BLYP predicts that Si2GeO6 (C222) (+1.6% (001) biaxial strain, out-of-plane dimension fixed) has a conduction-band effective mass of 1.41 m₀.